Calculated properties

HSE06@PBE gives the (112̄0) CuPt-ordered GaAlAs₂ surface (film thickness 12.0 Å) a computed direct gap Eg,dir of 1.927 eV.